First-principles data

| formula | case | theory | shortest fluorine-aluminum distance [angstrom] | segregation-induced normal expansion of the grain boundary, relative to the undecorated boundary [angstrom] |
|---|---|---|---|---|
| fluorine at the symmetric [1-10] tilt boundary Σ3 (112) of fcc aluminum | replacing Al, 1.28 solute atoms per nm² | r²SCAN | 1.85 | -0.03 |